Calculated properties

Calculations on a Ga atom (bonded to 4 O at 1.86 to 1.89 Å) in amorphous In-Ga-O with In:Ga = 1:5 (defect-free, quenched sample 3) with LAK on r2SCAN geometries (remark: such values missed their lab check; a learned potential made the glass) yield a ⁷¹Ga quadrupole coupling C_Q (eQV_zz/h) of 21.2 MHz.

Calculations on a Ga atom (bonded to 4 O at 1.83 to 1.88 Å) (the lower in coupling of 2 such) in Ga$_2$O$_3$ in the amorphous state (defect-free, quenched sample 6) with LAK on r2SCAN geometries (remark: such values missed their lab check; a learned potential made the glass) yield a ⁷¹Ga quadrupole coupling C_Q (eQV_zz/h) of 8.1 MHz.

Calculations on a Ga atom (bonded to 4 O; to 5 O without the defect; 2.30 Å from the defect) at an O vacancy with one H 3.1 Å away (charge -1; as H on metal; the missing O was bonded to 3 Ga; the metals nearest to the vacant site are Ga at 1.6 Å, Ga at 2.3 Å, Ga at 2.6 Å, Ga at 3.0 Å and Zn at 3.2 Å) in amorphous In-Ga-Zn-O (In:Ga:Zn = 1:4:1) with LAK on r2SCAN geometries (remark: such values missed their lab check; a learned potential made the glass; it may ionize in a larger cell; metals trap two of the electrons, and in HSE06 such forms are almost never as stable as charge +1; includes a lasting rearrangement of the glass) yield a ⁷¹Ga quadrupole coupling C_Q (eQV_zz/h) of -12.0 MHz.

With LAK on r2SCAN geometries, we obtain for a Ga atom (bonded to 4 O; 2.98 Å from the defect) at interstitial H (charge -1; as H on metal; nearest metals Ga at 1.7 Å, Ga at 1.8 Å, Ga at 2.8 Å, Ga at 3.0 Å and Ga at 3.6 Å) in amorphous Ga-Zn-O with Ga:Zn = 5:1 (remark: such values missed their lab check; a learned potential made the glass; usually not the lowest form at this charge; includes a lasting rearrangement of the glass) a ⁷¹Ga quadrupole coupling C_Q (eQV_zz/h) of -12.7 MHz.

With HSE06 on r2SCAN geometries, we obtain for a Ga atom (bonded to 4 O; to 5 O without the defect; 3.93 Å from the defect) at an O vacancy holding one H (charge -1; as H on metal; the missing O was bonded to 2 In, 1 Ga and 1 Zn; nearest metals In at 1.7 Å, Zn at 2.2 Å, Ga at 2.3 Å, In at 3.1 Å and Ga at 3.4 Å) in amorphous In-Ga-Zn-O (In:Ga:Zn = 2:3:1) (remark: such values missed their lab check; a learned potential made the glass; it may ionize in a larger cell; metals trap two of the electrons, and in HSE06 such forms are almost never as stable as charge +1; the sign means little, as η is near 1) a ⁷¹Ga quadrupole coupling C_Q (eQV_zz/h) of 12.0 MHz.

With DFT-r2SCAN, we obtain for a Ga atom (bonded to 4 O; to 5 O without the defect; 2.23 Å from the defect) at an O vacancy holding one H (charge -1; as H on metal; the missing O was bonded to 1 In and 3 Ga; nearest metals Ga at 1.7 Å, Ga at 1.9 Å, Ga at 2.2 Å, In at 2.5 Å and Ga at 3.4 Å) in amorphous In-Ga-O with In:Ga = 1:2 (remark: such values missed their lab check; a learned potential made the glass; it may ionize in a larger cell; metals trap two of the electrons, and in HSE06 such forms are almost never as stable as charge +1) a ⁷¹Ga quadrupole coupling C_Q (eQV_zz/h) of 20.4 MHz and an asymmetry parameter η of the electric field gradient tensor of 0.79.

Calculations on a Ga atom (bonded to 4 O; 3.54 Å from the defect) at an O vacancy (charge 0; the missing O was bonded to 3 Ga; nearest metals Ga at 1.6 Å, Ga at 1.7 Å, Zn at 3.4 Å, Zn at 3.4 Å and Ga at 3.5 Å) in amorphous Ga-Zn-O with Ga:Zn = 2:1 with HSE06 on r2SCAN geometries (remark: such values missed their lab check; a learned potential made the glass; includes a lasting rearrangement of the glass) yield a ⁷¹Ga quadrupole coupling C_Q (eQV_zz/h) of 22.4 MHz.

With DFT-r2SCAN, we obtain for a Ga atom (bonded to 4 O; 3.42 Å from the defect) at an O vacancy holding one H (charge +1; as H on metal; the missing O was bonded to 1 Ga and 3 Zn; nearest metals Zn at 1.7 Å, Zn at 2.0 Å, Ga at 2.1 Å, Zn at 2.9 Å and Ga at 3.4 Å) in amorphous Ga-Zn oxide (Ga:Zn = 1:1) (remark: such values missed their lab check; a learned potential made the glass) a ⁷¹Ga quadrupole coupling C_Q (eQV_zz/h) of 13.2 MHz and an asymmetry parameter η of the electric field gradient tensor of 0.69.